{"compound": "CuMg4O5", "space_group": "I4/mmm", "system": "Ag replacing Cu (Ag_Cu), 1 in 5", "method": "PBEsol+DMFT", "maximum PM-phase persistent d-shell moment [Bohr magnetons]": 0.824, "maximum equal-time d-shell moment [Bohr magnetons]": 0.965}
{"compound": "FeZnPO5", "space_group": "P-1", "system": "As replacing P (As_P), 1 in 4", "method": "PBEsol+DMFT", "maximum PM-phase persistent d-shell moment [Bohr magnetons]": 4.691, "maximum equal-time d-shell moment [Bohr magnetons]": 4.719}
{"compound": "L21 AlFeCo2", "system": "Au replacing Al (Au_Al), 1 in 8", "method": "PBEsol+DMFT", "maximum PM-phase persistent d-shell moment [Bohr magnetons]": 2.597, "maximum equal-time d-shell moment [Bohr magnetons]": 2.799}
{"compound": "Ti4Co3", "space_group": "R-3", "system": "neutral Ti vacancy (next to 7 Co and 7 Ti), 28-atom cell", "method": "PBEsol+DMFT", "maximum PM-phase persistent d-shell moment [Bohr magnetons]": 0.523, "maximum equal-time d-shell moment [Bohr magnetons]": 1.739}
{"compound": "TaCo2Al", "space_group": "Fm-3m", "system": "Ge substituting for Co, 1 in 16", "method": "PBEsol+DMFT", "maximum PM-phase persistent d-shell moment [Bohr magnetons]": 0.538, "maximum equal-time d-shell moment [Bohr magnetons]": 1.460}
{"compound": "NbTaSi3C5", "space_group": "P3m1", "system": "Sb replacing Ta (Sb_Ta), 1 in 4", "method": "PBEsol+DMFT", "maximum PM-phase persistent d-shell moment [Bohr magnetons]": 0.095, "maximum equal-time d-shell moment [Bohr magnetons]": 1.630}
{"compound": "(100) BiNi2LaSb surface", "space_group": "P4/nmm", "system": "9.1 Å film", "method": "PBEsol+DMFT", "maximum PM-phase persistent d-shell moment [Bohr magnetons]": 0.151, "maximum equal-time d-shell moment [Bohr magnetons]": 0.982, "quasiparticle mass enhancement 1/Z": 1.297}
{"compound": "CuCo3", "space_group": "P4/mmm", "system": "neutral vacant Co site (Va_Co) (next to 12 Co), 32-atom cell", "method": "PBEsol+DMFT", "maximum PM-phase persistent d-shell moment [Bohr magnetons]": 0.965, "maximum equal-time d-shell moment [Bohr magnetons]": 1.652}
{"compound": "(001) AlMo4S8 surface", "space_group": "I-4m2", "system": "9.7 Å film", "method": "PBEsol+DMFT", "maximum PM-phase persistent d-shell moment [Bohr magnetons]": 0.227, "maximum equal-time d-shell moment [Bohr magnetons]": 1.699, "quasiparticle mass enhancement 1/Z": 1.232}
{"compound": "TaMoS3Se", "space_group": "P3m1", "system": "As substituting for Se (next to 3 Ta), 1 in 6", "method": "PBEsol+DMFT", "maximum PM-phase persistent d-shell moment [Bohr magnetons]": 0.071, "maximum equal-time d-shell moment [Bohr magnetons]": 1.747}
{"compound": "WTa4C5", "system": "slab cut parallel to the (100) plane, about 14 Å thick ({211} on the underlying cubic axes), with Nb for the outermost Ta", "method": "PBEsol+DMFT", "maximum PM-phase persistent d-shell moment [Bohr magnetons]": 0.133, "maximum equal-time d-shell moment [Bohr magnetons]": 1.691, "quasiparticle mass enhancement 1/Z": 1.028}
{"compound": "PtIr3Ca2Si4", "space_group": "C222", "system": "Mn replacing Ir (Mn_Ir) (4-fold site), 1 in 9", "method": "PBEsol+DMFT", "maximum PM-phase persistent d-shell moment [Bohr magnetons]": 2.582, "maximum equal-time d-shell moment [Bohr magnetons]": 3.010}
{"compound": "(010) MnKCl3 surface", "space_group": "P2_1/m", "system": "7.8 Å film", "method": "PBEsol+DMFT", "remark": "not the ground state", "maximum PM-phase persistent d-shell moment [Bohr magnetons]": 4.873, "maximum equal-time d-shell moment [Bohr magnetons]": 4.885}
{"compound": "Ca2MnSbO6", "space_group": "C2/m", "method": "PBEsol+DMFT", "remark": "not the ground state", "maximum PM-phase persistent d-shell moment [Bohr magnetons]": 3.894, "maximum equal-time d-shell moment [Bohr magnetons]": 3.973}
{"compound": "FeCo5Ga2", "space_group": "I4/mmm", "method": "PBEsol+DMFT", "maximum PM-phase persistent d-shell moment [Bohr magnetons]": 2.526, "maximum equal-time d-shell moment [Bohr magnetons]": 2.754}
{"compound": "GaTi4S8", "space_group": "F-43m", "method": "PBEsol+DMFT", "maximum PM-phase persistent d-shell moment [Bohr magnetons]": 0.297, "maximum equal-time d-shell moment [Bohr magnetons]": 1.520}
{"compound": "Fe2CsP2", "space_group": "I4/mmm", "method": "PBEsol+DMFT", "maximum PM-phase persistent d-shell moment [Bohr magnetons]": 0.339, "maximum equal-time d-shell moment [Bohr magnetons]": 1.731, "quasiparticle mass enhancement 1/Z": 1.452}
{"compound": "Rh4MnTi3", "space_group": "P4/mmm", "system": "neutral vacant Ti site (Va_Ti) (next to 8 Rh and 6 Ti), 32-atom cell", "method": "PBEsol+DMFT", "remark": "not the ground state", "maximum PM-phase persistent d-shell moment [Bohr magnetons]": 3.840, "maximum equal-time d-shell moment [Bohr magnetons]": 3.955}
{"compound": "TiVO4", "space_group": "Pmc21", "system": "(010) surface, 8.7 Å film", "method": "PBEsol+DMFT", "maximum PM-phase persistent d-shell moment [Bohr magnetons]": 0.966, "maximum equal-time d-shell moment [Bohr magnetons]": 1.584}
{"compound": "(110) FeRu2Ta surface", "space_group": "Fm-3m", "system": "8.6 Å film", "method": "PBEsol+DMFT", "maximum PM-phase persistent d-shell moment [Bohr magnetons]": 2.738, "maximum equal-time d-shell moment [Bohr magnetons]": 2.920}
{"compound": "Sc3Co2Pd", "space_group": "P4/mmm", "system": "Al substituting for Co, 1 in 8", "method": "PBEsol+DMFT", "maximum PM-phase persistent d-shell moment [Bohr magnetons]": 0.444, "maximum equal-time d-shell moment [Bohr magnetons]": 1.483}
{"compound": "NiCo3", "space_group": "P6_3/mmc", "system": "neutral vacant Ni site (Va_Ni), 24-atom cell", "method": "PBEsol+DMFT", "maximum PM-phase persistent d-shell moment [Bohr magnetons]": 0.989, "maximum equal-time d-shell moment [Bohr magnetons]": 1.672}
{"compound": "(100) NiMnSrAs2 surface", "space_group": "I-4m2", "system": "6.0 Å film", "method": "PBEsol+DMFT", "maximum PM-phase persistent d-shell moment [Bohr magnetons]": 3.227, "maximum equal-time d-shell moment [Bohr magnetons]": 3.434}
{"compound": "TaVO4", "space_group": "I-4m2", "system": "Ti replacing vanadium (Ti_V), 1 in 5", "method": "PBEsol+DMFT", "maximum PM-phase persistent d-shell moment [Bohr magnetons]": 2.146, "maximum equal-time d-shell moment [Bohr magnetons]": 2.362}
{"compound": "RhRuZrMg", "space_group": "F-43m", "system": "Mn replacing Rh (Mn_Rh), 1 in 8", "method": "PBEsol+DMFT", "maximum PM-phase persistent d-shell moment [Bohr magnetons]": 3.275, "maximum equal-time d-shell moment [Bohr magnetons]": 3.462}
{"compound": "(110) PdCo3Fe4 surface", "space_group": "I4_1/amd", "system": "6.1 Å film", "method": "PBEsol+DMFT", "maximum PM-phase persistent d-shell moment [Bohr magnetons]": 2.749, "maximum equal-time d-shell moment [Bohr magnetons]": 2.887}
{"compound": "ordered LaZr0.5Ti0.5Si", "space_group": "P-4m2", "method": "PBEsol+DMFT", "maximum PM-phase persistent d-shell moment [Bohr magnetons]": 0.391, "maximum equal-time d-shell moment [Bohr magnetons]": 1.654, "quasiparticle mass enhancement 1/Z": 1.118}
{"compound": "Co3Si", "space_group": "P6_3/mmc", "method": "PBEsol+DMFT", "maximum PM-phase persistent d-shell moment [Bohr magnetons]": 0.267, "maximum equal-time d-shell moment [Bohr magnetons]": 1.434}
{"compound": "RhIr8", "system": "slab cut parallel to the (100) plane, about 8 Å thick ({110} on the underlying cubic axes), with Co for the outermost Ir", "method": "PBEsol+DMFT", "maximum PM-phase persistent d-shell moment [Bohr magnetons]": 1.293, "maximum equal-time d-shell moment [Bohr magnetons]": 1.812, "quasiparticle mass enhancement 1/Z": 2.273}
{"compound": "Heusler Co2FeGe", "space_group": "Fm-3m", "method": "PBEsol+DMFT", "maximum PM-phase persistent d-shell moment [Bohr magnetons]": 2.541, "maximum equal-time d-shell moment [Bohr magnetons]": 2.736}
{"compound": "PtRh3Ca2", "space_group": "R-3m", "system": "Ag replacing Rh (Ag_Rh), 1 in 12", "method": "PBEsol+DMFT", "maximum PM-phase persistent d-shell moment [Bohr magnetons]": 0.104, "maximum equal-time d-shell moment [Bohr magnetons]": 1.170}
{"compound": "(100) Cu3Sr2O5 surface", "space_group": "Cmmm", "system": "3.9 Å film", "method": "PBEsol+DMFT", "maximum PM-phase persistent d-shell moment [Bohr magnetons]": 0.828, "maximum equal-time d-shell moment [Bohr magnetons]": 0.937}